We ran r2SCAN on KHfO5As [No. 15] and found that its mean K Bader volume is 17.8 Å³, its mean Hf Bader volume is 10.2 Å³, its mean As Bader volume is 7.7 Å³ and its mean O Bader volume is 15.8 Å³.
We ran r2SCAN on LaYRh2In4 [Amm2] and found that its mean La Bader volume is 22.6 Å³, its mean Y Bader volume is 17.1 Å³, its mean Rh Bader volume is 23.3 Å³ and its mean In Bader volume is 23.4 Å³.
When B2 LuIr [Pm-3m] is calculated with r2SCAN, the mean Lu Bader volume is 12.9 Å³ and the mean Ir Bader volume is 24.2 Å³.
We ran r2SCAN on Sr2AuIn2 [Amm2] and found that its mean Sr Bader volume is 21.0 Å³, its mean Au Bader volume is 33.1 Å³ and its mean In Bader volume is 37.0 Å³.
We ran r2SCAN+rVV10 on C10H8N4O3S [No. 4] and found that its mean C Bader volume is 9.5 Å³, its mean H Bader volume is 5.6 Å³, its mean O Bader volume is 18.3 Å³, its mean N Bader volume is 14.2 Å³ and its mean S Bader volume is 6.8 Å³.
We ran r2SCAN on Pd2CuZn3Al3 [P-62m] and found that its mean Pd Bader volume is 22.1 Å³, its mean Cu Bader volume is 15.5 Å³, its mean Zn Bader volume is 13.7 Å³ and its mean Al Bader volume is 8.9 Å³.
We ran r2SCAN on ordered Zr0.5Ti0.5Al2 [No. 216] and found that its mean Zr Bader volume is 17.3 Å³, its mean Ti Bader volume is 13.9 Å³ and its mean Al Bader volume is 17.3 Å³.
When V2Cr13 [P-1] is calculated with r2SCAN, the mean V Bader volume is 11.6 Å³ and the mean Cr Bader volume is 13.1 Å³.
We ran r2SCAN+U on CeCs4F7 [No. 12] and found that its mean Cs Bader volume is 36.7 Å³, its mean Ce Bader volume is 18.3 Å³ and its mean F Bader volume is 18.7 Å³.
We ran r2SCAN on La3PN5 [No. 140] and found that its mean La Bader volume is 18.2 Å³, its mean P Bader volume is 3.6 Å³ and its mean N Bader volume is 14.4 Å³.
When Fe3Pd12Al [P4/mmm] is calculated with r2SCAN, the mean Fe Bader volume is 10.8 Å³, the mean Pd Bader volume is 15.9 Å³ and the mean Al Bader volume is 7.3 Å³.
We ran r2SCAN on Ni4V3Si4 [No. 71] and found that its mean V Bader volume is 10.5 Å³, its mean Ni Bader volume is 12.6 Å³ and its mean Si Bader volume is 13.6 Å³.
When Sr5(PO4)3F [P63/m] is calculated with r2SCAN, the mean Sr Bader volume is 16.7 Å³, the mean P Bader volume is 2.8 Å³, the mean O Bader volume is 15.7 Å³ and the mean F Bader volume is 18.3 Å³.
We ran r2SCAN on GdIn [Pmmm] and found that its mean Gd Bader volume is 21.4 Å³ and its mean In Bader volume is 32.5 Å³.
We ran r2SCAN+rVV10 on HgBrF5 [No. 15] and found that its mean Hg Bader volume is 17.6 Å³, its mean Br Bader volume is 16.7 Å³ and its mean F Bader volume is 12.4 Å³.
We ran r2SCAN on Ti4CNS2 [No. 164] and found that its mean Ti Bader volume is 8.7 Å³, its mean C Bader volume is 13.4 Å³, its mean N Bader volume is 11.9 Å³ and its mean S Bader volume is 19.1 Å³.
We ran r2SCAN+rVV10 on HfLi2Br6 [No. 163] and found that its mean Li Bader volume is 3.8 Å³, its mean Hf Bader volume is 12.4 Å³ and its mean Br Bader volume is 36.2 Å³.
We ran r2SCAN on V2CoSe4 [No. 12] and found that its mean Co Bader volume is 11.5 Å³, its mean V Bader volume is 10.3 Å³ and its mean Se Bader volume is 25.0 Å³.
When ordered Mg0.5Zn0.5Ag [No. 225] is calculated with r2SCAN, the mean Mg Bader volume is 5.8 Å³, the mean Ag Bader volume is 22.5 Å³ and the mean Zn Bader volume is 15.3 Å³.
We ran r2SCAN on Co2MnSc6 [No. 71] and found that its mean Sc Bader volume is 14.8 Å³, its mean Mn Bader volume is 34.8 Å³ and its mean Co Bader volume is 27.3 Å³.
When Hf4Ni3Rh [Pmm2] is calculated with r2SCAN, the mean Hf Bader volume is 14.2 Å³, the mean Ni Bader volume is 17.8 Å³ and the mean Rh Bader volume is 21.6 Å³.
When CrTl2LiBr6 [No. 14] is calculated with r2SCAN+U+rVV10, the mean Li Bader volume is 3.9 Å³, the mean Tl Bader volume is 30.3 Å³, the mean Cr Bader volume is 10.1 Å³ and the mean Br Bader volume is 33.1 Å³.
We ran r2SCAN on Zr2CN [No. 166] and found that its mean Zr Bader volume is 11.4 Å³, its mean C Bader volume is 14.3 Å³ and its mean N Bader volume is 13.2 Å³.
When Ni2Y3Si4 [No. 12] is calculated with r2SCAN, the mean Y Bader volume is 15.2 Å³, the mean Ni Bader volume is 18.2 Å³ and the mean Si Bader volume is 20.9 Å³.
When TaNbWMo3 [P21/m] is calculated with r2SCAN, the mean Ta Bader volume is 15.9 Å³, the mean Nb Bader volume is 15.3 Å³, the mean W Bader volume is 17.5 Å³ and the mean Mo Bader volume is 16.5 Å³.
When ordered CrSI0.5Br0.5 [No. 25] is calculated with r2SCAN+rVV10, the mean Cr Bader volume is 10.0 Å³, the mean S Bader volume is 23.1 Å³, the mean I Bader volume is 42.5 Å³ and the mean Br Bader volume is 34.7 Å³.
When Sc6MnIn2 [P-62m] is calculated with r2SCAN, the mean Sc Bader volume is 14.8 Å³, the mean Mn Bader volume is 37.6 Å³ and the mean In Bader volume is 40.0 Å³.
When Tb5Ge3B [P63/mcm] is calculated with r2SCAN, the mean Tb Bader volume is 18.5 Å³, the mean Ge Bader volume is 32.0 Å³ and the mean B Bader volume is 18.8 Å³.
When TiFeF6 [No. 5] is calculated with r2SCAN+U, the mean Fe Bader volume is 9.7 Å³, the mean Ti Bader volume is 6.5 Å³ and the mean F Bader volume is 14.2 Å³.
When YTaFe2 [P4/mmm] is calculated with r2SCAN, the mean Y Bader volume is 16.6 Å³, the mean Ta Bader volume is 16.1 Å³ and the mean Fe Bader volume is 19.1 Å³.
We ran r2SCAN+rVV10 on K2RbGeSe3 [No. 12] and found that its mean Rb Bader volume is 28.3 Å³, its mean K Bader volume is 23.6 Å³, its mean Ge Bader volume is 16.9 Å³ and its mean Se Bader volume is 43.6 Å³.
We ran r2SCAN on Mg2InTaN4 [I-42m] and found that its mean Mg Bader volume is 5.3 Å³, its mean In Bader volume is 15.6 Å³, its mean Ta Bader volume is 12.0 Å³ and its mean N Bader volume is 17.9 Å³.